1. Be2MgCdSe4 (I-4): GGA-PBEsol (remark: doubtful: two programs disagree under PBEsol) hole eff. mass (directional harmonic avg.) 0.536 mₑ
2. LiYRhAs (F-43m): r²SCAN hole eff. mass (directional harmonic avg.) 0.218 mₑ
3. In2Ga3P3Se3 (Pmm2): SCAN+rVV10 hole eff. mass (directional harmonic avg.) 0.522 mₑ
4. LiMgZrAu (F-43m): AM05+SOC (remark: doubtful: the gap is so narrow that the bands may be inverted) hole eff. mass (directional harmonic avg.) 0.412 mₑ
5. Ba3Hf2ZrO9 (Cmmm): AK13 (remark: doubtful) hole eff. mass (directional harmonic avg.) 1.491 mₑ
6. CaMg2P2 (P-3m1): WC hole eff. mass (directional harmonic avg.) 0.344 mₑ
7. ordered Rb0.75Na0.25I2 (Cm): GGA-PBEsol (remark: doubtful) hole eff. mass (directional harmonic avg.) 0.329 mₑ
8. Cs2TeCl4Br2 (I4/mmm): GGA-PBEsol hole eff. mass (directional harmonic avg.) 1.460 mₑ, shear modulus (VRH average) 6.16 GPa, E_VRH 15.56 GPa, single-crystal elastic constant C11 19.76 GPa, single-crystal elastic constant C12 5.43 GPa
9. YGa2AlN4 (I-4): GGA-PBEsol hole eff. mass (directional harmonic avg.) 1.741 mₑ, shear modulus (VRH average) 58.16 GPa, E_VRH 156.0 GPa, single-crystal elastic constant C11 224.9 GPa, single-crystal elastic constant C12 132.8 GPa
10. Rb4AuCl3 (Pm-3m): GGA-PBEsol hole eff. mass (directional harmonic avg.) 0.961 mₑ, shear modulus (VRH average) 7.47 GPa, E_VRH 19.19 GPa, single-crystal elastic constant C11 35.19 GPa, single-crystal elastic constant C12 4.64 GPa
11. Ge8S3SeTe4 (R-3m): r²SCAN (remark: doubtful: the gap is so narrow that the bands may be inverted) hole eff. mass (directional harmonic avg.) 0.025 mₑ
12. Li2MgZnH6 (R3): r2SCAN+D3(BJ) hole eff. mass (directional harmonic avg.) 1.766 mₑ, maximum zone-centre vibrational frequency of the computational cell 1501 cm^-1
13. Mg2MoO5 (Cmcm): rMS-RPBEl hole eff. mass (directional harmonic avg.) 1.885 mₑ
14. RbIrS2 (P-3m1): LDA (VWN) hole eff. mass (directional harmonic avg.) 0.901 mₑ
15. AgPbAlTe3 (Cm): r²SCAN hole eff. mass (directional harmonic avg.) 0.546 mₑ
16. KSnBr3 (potassium tin tribromide) (R3c): vdW-DF-cx hole eff. mass (directional harmonic avg.) 0.326 mₑ, shear modulus (VRH average) 3.70 GPa, E_VRH 10.43 GPa, single-crystal elastic constant C11 31.78 GPa, single-crystal elastic constant C12 22.02 GPa, single-crystal elastic constant C13 17.42 GPa